DFT results

| Compound | Space group | Method | Debye temperature from elastic constants [K] |
|---|---|---|---|
| Mo2RhCu | P4/mmm | PBEsol | 412.4 |
| monoclinic Cs2Te5 | C2/m, No. 12 | PBEsol | 124.3 |
| monoclinic Hg5MgS5Se | Cm, No. 8 | PET-OMAD-S (machine-learned potential) | 164.9 |
| tetragonal Cu2NiW | P4mm, No. 99 | HSE06 | 351.1 |
| Ca4Au4AsP3 | Imm2 | r2SCAN | 274.1 |
| orthorhombic NbTa3W4 | Pmm2, No. 25 | PBEsol | 275.9 |
| rhombohedral Al2Ga3P3Sb2 | R3m, No. 160 | PBEsol | 344.2 |
| tetragonal MoRuTaW | P4mm, No. 99 | PBEsol | 377.1 |
| monoclinic Li2Na2O4Zr | C2/m, No. 12 | PBEsol | 525.4 |
| monoclinic LaO4Sr3 | C2/m, No. 12 | MACE-MPA-0 (machine-learned potential) | 366.6 |
| rhombohedral Cd3SeTe3Zn | R3m, No. 160 | PBEsol | 178.4 |
| orthorhombic NbPt | Amm2, No. 38 | PBEsol | 302.0 |
| rhombohedral In2N4ScY | R3m, No. 160 | PBEsol | 561.4 |
| tetragonal Ir2MgTa | P4/mmm, No. 123 | PBEsol | 314.6 |
| Au3NbS3Te | R3m | HISS | 184.1 |
| BeMg3Te4 | Cm | PET-OMAD-S (machine-learned potential) | 203.2 |
| Ba2CaTaO6 | C2/m | PBEsol | 338.2 |
| orthorhombic Ga2InSb3 | C222, No. 21 | PBEsol | 229.3 |
| rhombohedral C2SiV | R3m, No. 160 | PBEsol | 735.9 |
| monoclinic Cs2S4Sn2Sr | C2/m, No. 12 | PET-MAD-S 1.6 (machine-learned potential) | 152.5 |
| tetragonal BeCaN4Si2 | I-4, No. 82 | PBEsol | 689.0 |
| ScInN2 | P4/nmm | PBEsol | 624.5 |
| orthorhombic SiSn | I2_12_12_1, No. 24 | PET-OMAD-S (machine-learned potential) | 270.1 |
| trigonal Mg4O8SiSn | P3m1, No. 156 | PBEsol | 469.5 |
| cubic Lu2NiZn | Fm-3m, No. 225 | PBEsol | 250.2 |
| hexagonal AgCaP | P6_3/mmc, No. 194 | r2SCAN | 340.5 |
| trigonal CdTe3Zn2 | P31m, No. 157 | PBEsol | 196.5 |
| rhombohedral RhS6Sc3 | R-3, No. 148 | PBEsol | 435.4 |
| BaMgAsH | P4/nmm | PBEsol | 283.6 |
| Ba2MgS2Br2 | I4/mmm | BLYP+D3(BJ) | 226.1 |
| Sr6Pb2SO | Fm-3m | AM05 | 235.9 |
| TaW5 | Cmmm | PBEsol | 360.6 |